DFT results

ScMgPt4Ga2 (P4/mmm) by r²SCAN → PDOS(EF) of scandium 3d orbitals per eV per atom of Sc 0.36, PDOS(EF) of platinum 5d orbitals per eV per atom of Pt 0.18, PDOS(EF) of gallium 4s orbitals per eV per atom of Ga 0.071, PDOS(EF) of gallium 4p orbitals per eV per atom of Ga 0.31
BaFe4Sb2O12 (I4/m, tetragonal) by r2SCAN+U (remark: elastically unstable) → elastic constant C16 -27.1 GPa
Zr6NiZn5 (Immm, orthorhombic) by r²SCAN → nickel electric field gradient (Vzz) 0.98 ×10²¹ V/m², asymmetry parameter η of the Ni EFG tensor 0.52, magnitude of the Ni quadrupole coupling constant 3.82 MHz, frequency of the uppermost Ni NQR line 2.00 MHz
YbOs2Al10 (Cmcm, orthorhombic) by r²SCAN → mean ε2 over 800–2500 nm (interband only, no Drude term) 29
Sr2YCu2CoO7 (Fmmm) by r2SCAN+U shifted to the HSE06 gap → optical absorption edge at 1 μm⁻¹ (direct transitions only) 3.09 eV, calculated onset–gap separation (E_onset − E_gap) 0.28 eV, optical absorption edge at 10 μm⁻¹ (direct transitions only) 3.38 eV, direct absorption coefficient at 589 nm 0.00 per μm, limiting efficiency of a 0.5-micrometre-thick solar cell based on the direct absorption spectrum 3.8 %
RbAg2PSeS3 (Cm, monoclinic) by r²SCAN → Rb 4p PDOS per atom integrated over occupied states 6.0, mean energy of the filled rubidium 4p states measured from the valence band edge -10.74 eV, Ag 4d PDOS per atom integrated over occupied states 9.9, mean energy of the filled silver 4d states measured from the valence band edge -3.54 eV, P 3p PDOS per atom integrated over occupied states 2.8, Se 4p PDOS per atom integrated over occupied states 4.7
CaIrPdSn2 (P4/nmm, tetragonal) by r²SCAN → absorptive part of the interband relative permittivity at 0.5 eV 74, absorptive part of the interband relative permittivity at 0.75 eV 58, absorptive part of the interband relative permittivity at 1 eV 41, absorptive part of the interband relative permittivity at 1.25 eV 26, absorptive part of the interband relative permittivity at 1.5 eV 17, absorptive part of the interband relative permittivity at 2 eV 8.9
NbS (Pnma) by r²SCAN → mean ε2 over 800–2500 nm (interband only, no Drude term) 29
Ba2Au3Al4Si (P-4m2, tetragonal) by r²SCAN → Drude plasma frequency 4.03 eV, square root of the mean-square Fermi velocity 5.16 ×10⁵ m/s, product of resistivity and mean free path 16.7 ×10⁻¹⁶ Ω m², minimum plasma frequency 2.27 eV, Drude plasma energy (maximum over directions) 4.66 eV, ρλ product along the best axis 12.6 ×10⁻¹⁶ Ω m²
Cs2TaCl4F2 (C2/m, monoclinic) by r2SCAN+rVV10 → average spin moment per Ta atom including induced moments 1 μB
SrIn (Cmcm, orthorhombic) by r²SCAN → Re(ε) at 633 nm -5.2, imaginary part of the dielectric function at 633 nm 16
Ta3SiN (Cmcm, orthorhombic) by r²SCAN → Re(ε) at 633 nm -1.1, imaginary part of the dielectric function at 633 nm 22
C16H16ClNO2S (P-1) by r2SCAN+rVV10 → ΔE_hull 225 meV atom⁻¹, E_coh per atom 4.88 eV/atom, ρ 1.48 g/cm^3
demicheleite-(Cl) (BiSCl) by r2SCAN+rVV10 → elastic constant C11 36.4 GPa, elastic constant C12 17.5 GPa, elastic constant C13 21.9 GPa, elastic constant C22 72.3 GPa, elastic constant C23 19.0 GPa, elastic constant C33 25.6 GPa
C15H10O2 (P-1) by r2SCAN+rVV10 shifted to the HSE06 gap → long-wavelength index of refraction 1.91, optical dielectric constant 3.66, index of refraction at 589 nm 2.02, long-wavelength refractive-index anisotropy 0.592, birefringence Δn at 589 nm 0.750, νd 9.9
Nb2Fe3Co (P63/mmc, hexagonal) by r²SCAN → Fe–Fe nearest-neighbor distance 2.42 Å, nearest-neighbour bond length d(Fe–Co) 2.43 Å, nearest-neighbour bond length d(Nb–Fe) 2.79 Å
CoHf2N2 (I4/mmm, tetragonal) by r²SCAN → E_form -1.55 eV/atom
Tl2YInBr6 (R3) by r2SCAN+rVV10 → electron density-of-states effective mass 4.6 mₑ, effective DOS Nc (T = 300 K) 2.5e+20 cm^-3, E_CB2 − E_CB1 0.51 eV, effective hole mass 1.5 mₑ, valence band DOS mass 1.8 mₑ, effective density of states in the valence band at 300 K 6.2e+19 cm^-3
Cu2Au8Ga (C2/m, monoclinic) by r²SCAN → Fermi-level density of states 0.27 per eV per atom
Y3Pd8In (R3m) by r²SCAN → Fermi-level density of states 0.60 per eV per atom
La2MgAu4Si3 (P-4m2, tetragonal) by r²SCAN → lanthanum electric field gradient (Vzz) 6.88 ×10²¹ V/m², asymmetry parameter η of the La EFG tensor 0.88, magnitude of the La quadrupole coupling constant 34.3 MHz, frequency of the uppermost La NQR line 6.74 MHz, magnesium electric field gradient (Vzz) -0.73 ×10²¹ V/m², asymmetry parameter η of the Mg EFG tensor 0.00
Rb2Ni2PdS4 (Fmmm, orthorhombic) by r²SCAN → Rb 4p PDOS per atom integrated over occupied states 6.0, mean energy of the filled rubidium 4p states measured from the valence band edge -11.50 eV, Ni 3d PDOS per atom integrated over occupied states 8.7, mean energy of the filled nickel 3d states measured from the valence band edge -1.40 eV, Pd 4d PDOS per atom integrated over occupied states 8.9, mean energy of the filled palladium 4d states measured from the valence band edge -2.86 eV
CeAgAsO (P4/nmm, tetragonal) by r²SCAN → absorption cross section per unit volume of a small sphere in water from 400 to 700 nm 23 μm²/μm³, absorption cross section per unit volume of a small sphere in water from 700 to 1350 nm 5.8 μm²/μm³
Zr8C3N3S2 (P-3m1, trigonal) by r²SCAN → absorptive part of the interband relative permittivity at 0.5 eV 66, absorptive part of the interband relative permittivity at 0.75 eV 42, absorptive part of the interband relative permittivity at 1 eV 43, absorptive part of the interband relative permittivity at 1.25 eV 37, absorptive part of the interband relative permittivity at 1.5 eV 27, absorptive part of the interband relative permittivity at 2 eV 16